1. ScZrCu2 intermetallic [P4/mmm, tetragonal], neutral vacancy on the Zr sublattice (V_Zr), 32-atom cell, chemical potentials of the pure elements: PET-OMat-S (machine-learned potential) defect formation enthalpy ΔH_f 1.81 eV
2. In4YGaAl6N12 [P1, triclinic], neutral Ga antisite on the In site (Ga_In) (site 1 of 4), 24-atom cell, chemical potentials of the pure elements: r2SCAN+D3(BJ) defect formation enthalpy ΔH_f -0.91 eV
3. magnesium zinc sulfide (MgZn5S6) [Cm, monoclinic], neutral vacancy on the S sublattice (V_S) (site 4 of 6), 36-atom cell, chemical potentials of the pure elements: PBE defect formation enthalpy ΔH_f 3.64 eV
4. ordered Ta0.25Nb0.75Se2 [P3m1, trigonal], neutral interstitial Se (Se_i), 36-atom cell, chemical potentials of the pure elements: optB88-vdW (remark: doubtful: it includes the strain energy of another functional's geometry) defect formation enthalpy ΔH_f 2.44 eV
5. Si2GeSn [P3m1], neutral Sn-on-Ge antisite, 36-atom cell, from the pure elements: r2SCAN defect formation enthalpy ΔH_f 0.13 eV
6. RuTe2 [Pa-3], neutral Te vacancy, 24-atom cell, Te-rich: r2SCAN defect formation enthalpy ΔH_f 3.72 eV
7. magnesium cadmium zinc oxide (Mg3CdZn2O6) [P1, triclinic], neutral vacancy on the O sublattice (V_O) (site 1 of 6), 24-atom cell, chemical potentials of the pure elements: MACE-MPA-0 (machine-learned potential) defect formation enthalpy ΔH_f 5.15 eV
8. SnGe3Se3Te [Pm], neutral Sn vacancy, 32-atom cell, from the pure elements: LDA defect formation enthalpy ΔH_f 1.27 eV
9. Pt4SiGe3 [Pm], neutral Pt vacancy (site 1 of 4), 32-atom cell, from the pure elements: PBE (remark: doubtful: it includes the strain energy of another functional's geometry) defect formation enthalpy ΔH_f 0.72 eV
10. gallium aluminum oxide (GaAlO3) [R-3, rhombohedral], neutral vacancy on the O sublattice (V_O), 40-atom cell, chemical potentials of the pure elements: r2SCAN defect formation enthalpy ΔH_f 5.85 eV
11. Al3NO3 [R-3m, rhombohedral], neutral interstitial N (N_i), 28-atom cell, chemical potentials of the pure elements: revPBE+D3 (remark: doubtful: it includes the strain energy of another functional's geometry) defect formation enthalpy ΔH_f 5.63 eV
12. TaNb4N5 [P-6m2], neutral Nb-on-Ta antisite, 40-atom cell, from the pure elements: PBE (remark: doubtful: it includes the strain energy of another functional's geometry) defect formation enthalpy ΔH_f -0.05 eV
13. spinel ZnCo2S4, neutral F interstitial (F_i), 28-atom cell, chemical potentials of the pure elements: revPBE (remark: doubtful: it includes the strain energy of another functional's geometry) defect formation enthalpy ΔH_f 0.55 eV
14. BeTa2 intermetallic [I4/mcm, tetragonal], neutral Be antisite on the Ta site (Be_Ta), 24-atom supercell, Ta-rich conditions: PBEsol defect formation enthalpy ΔH_f 2.15 eV
15. ordered Ge0.5Si4.5C [Pm, monoclinic], neutral Ge antisite on the C site (Ge_C) (site 2 of 2), 24-atom cell, chemical potentials of the pure elements: PBEsol defect formation enthalpy ΔH_f 0.51 eV
16. tungsten molybdenum nitride (W5MoN6) [Pmm2, orthorhombic], neutral vacancy on the N sublattice (V_N) (site 3 of 4), 24-atom cell, chemical potentials of the pure elements: MACE-MPA-0 (machine-learned potential) defect formation enthalpy ΔH_f 1.33 eV
17. ordered Sr0.5Ca0.5ZrAl4 [Cm, monoclinic], neutral Al antisite on the Zr site (Al_Zr) (next to 12 Al, 1 Sr and 3 Zr), 36-atom cell, chemical potentials of the pure elements: PET-OMAD-S (machine-learned potential) defect formation enthalpy ΔH_f 1.94 eV
18. ordered HfS0.5Se1.5 [P3m1, trigonal], neutral interstitial Hf (Hf_i), 24-atom cell, chemical potentials of the pure elements: PBE+D3(BJ) defect formation enthalpy ΔH_f -1.27 eV
19. hafnium molybdenum nitride (HfMoN2) [P-6m2, hexagonal], neutral Hf antisite on the Mo site (Hf_Mo), 36-atom cell, chemical potentials of the pure elements: PW91 (remark: doubtful: it includes the strain energy of another functional's geometry) defect formation enthalpy ΔH_f -4.11 eV
20. ordered In0.5Al0.5Sb [P3m1, trigonal], neutral Al antisite on the In site (Al_In), 36-atom cell, chemical potentials of the pure elements: LDA (remark: doubtful: it includes the strain energy of another functional's geometry) defect formation enthalpy ΔH_f -0.08 eV
21. CaHfCd6 [P4/mmm], neutral Hf vacancy, 32-atom cell, from the pure elements: PBEsol defect formation enthalpy ΔH_f 0.95 eV
22. ordered Ga0.5Al0.5As [Cm, monoclinic], neutral vacancy on the As sublattice (V_As) (site 2 of 6), 36-atom cell, chemical potentials of the pure elements: PBEsol+D3(BJ) (remark: doubtful: it includes the strain energy of another functional's geometry) defect formation enthalpy ΔH_f 3.81 eV
23. ordered LiGa0.5Al0.5O2 [C2/m, monoclinic], neutral vacancy on the Al sublattice (V_Al), 32-atom cell, chemical potentials of the pure elements: LDA (remark: doubtful: it includes the strain energy of another functional's geometry) defect formation enthalpy ΔH_f 12.38 eV
24. tungsten vanadium sulfide (W3VS8) [Pmm2, orthorhombic], neutral vanadium antisite on the W site (site 2 of 3), 24-atom cell, chemical potentials of the pure elements: r2SCAN (remark: doubtful: it includes the strain energy of another functional's geometry) defect formation enthalpy ΔH_f -0.17 eV
25. ordered Mg0.5Zn0.5SnO3 [R3, rhombohedral], neutral vacancy on the Sn sublattice (V_Sn) (site 2 of 2), 40-atom cell, chemical potentials of the pure elements: PET-OMat-S (machine-learned potential) defect formation enthalpy ΔH_f 9.56 eV
26. Cu2AlSn intermetallic [P-6m2, hexagonal], neutral Cu antisite on the Al site (Cu_Al), 32-atom cell, chemical potentials of the pure elements: PBEsol (remark: doubtful) defect formation enthalpy ΔH_f 1.26 eV
27. ordered In0.5Ga0.5As0.875Sb0.125 [Amm2, orthorhombic], neutral vacancy on the As sublattice (V_As) (site 3 of 5), 32-atom cell, chemical potentials of the pure elements: PW91 (remark: doubtful: it includes the strain energy of another functional's geometry) defect formation enthalpy ΔH_f 2.19 eV
28. Ta2NbSi6 [C222], neutral Nb vacancy, 36-atom cell, from the pure elements: PBE defect formation enthalpy ΔH_f 3.74 eV
29. ordered W0.25Mo0.75Te2 [P-6m2, hexagonal], neutral W antisite on the Mo site (W_Mo) (site 2 of 2), 36-atom cell, chemical potentials of the pure elements: vdW-DF-cx (remark: doubtful: it includes the strain energy of another functional's geometry) defect formation enthalpy ΔH_f 0.68 eV
30. Sn3SiGe4 [P3m1], neutral Ge vacancy (site 3 of 4), 32-atom cell, from the pure elements: PBE+D3(BJ) (remark: doubtful: it includes the strain energy of another functional's geometry) defect formation enthalpy ΔH_f 1.07 eV
31. PbCdSeTe [R3m, rhombohedral], neutral vacancy on the Te sublattice (V_Te), 28-atom cell, chemical potentials of the pure elements: PBEsol (remark: doubtful: it includes the strain energy of another functional's geometry) defect formation enthalpy ΔH_f 2.02 eV
32. WMo3SeTe7 [P3m1], neutral Mo vacancy (site 1 of 3), 36-atom cell, from the pure elements: rVV10 defect formation enthalpy ΔH_f 3.02 eV